Calculated properties

| formula | space group | system | functional | remark | result |
|---|---|---|---|---|---|
| GaAlSb2 | R3m | - | r²SCAN | - | directionally averaged hole effective mass (harmonic mean) 0.118 m0 |
| C4H10 | P2_1/c | - | r²SCAN+D3(BJ) | doubtful | directionally averaged hole effective mass (harmonic mean) 3.332 m0 |
| BeAs2 | C2/c | +1.6% biaxial strain in (001), no Poisson relaxation | LAK | - | directionally averaged hole effective mass (harmonic mean) 0.221 m0 |
| Mg2Cd4Se2S3Te | Cm | shear strain of +5.4% between the [100] and [010] directions | r²SCAN | - | directionally averaged hole effective mass (harmonic mean) 0.454 m0; energy relative to the unstrained structure 4.797 meV atom⁻¹; stress in shear 1.044 GPa |
| Pb2CPNIBr | Pm | - | HLE17 | - | directionally averaged hole effective mass (harmonic mean) 0.982 m0 |
| KH2PO3S | Cm | +1% isotropic strain within the (001) plane | LAK | - | directionally averaged hole effective mass (harmonic mean) 6.169 m0; energy relative to the unstrained structure 0.338 meV atom⁻¹; average of the two in-plane principal stresses (tension taken as positive) 0.722 GPa |
| Ba2AlGaSn2H2 | P3m1 | - | PBEsol | - | directionally averaged hole effective mass (harmonic mean) 0.390 m0 |
| GaAl2BN4 | P2/m | - | MS0 | - | directionally averaged hole effective mass (harmonic mean) 0.609 m0 |
| Al5B2P2As5 | R3m | +2% biaxial strain in the (0001) plane | PBEsol | doubtful: the gap is so narrow that the bands may be inverted | directionally averaged hole effective mass (harmonic mean) 0.247 m0 |
| C7H7ClO4 | P-1 | +4.5% biaxial strain in (010), no Poisson relaxation | rVV10 | doubtful: the cell isn't fully relaxed | directionally averaged hole effective mass (harmonic mean) 5.938 m0; energy relative to the unstrained structure 3.277 meV atom⁻¹; average of the two in-plane principal stresses (tension taken as positive) 0.956 GPa |
| Zn2HgS2Te | I-4m2 | under 3 GPa pressure | GLLB-SC | - | directionally averaged hole effective mass (harmonic mean) 0.224 m0 |
| Sr2AgSb | Fm-3m | - | r²SCAN | doubtful: the gap is so narrow that the bands may be inverted | directionally averaged hole effective mass (harmonic mean) 0.082 m0 |